{"formula": "Ba2ZrTiO6", "sg": "Fm-3m", "case": "neutral Zr-on-Ba antisite, 30-atom cell, from the pure elements", "xc": "r2SCAN+D3(BJ)-ATM", "defect formation energy [eV]": 3.36}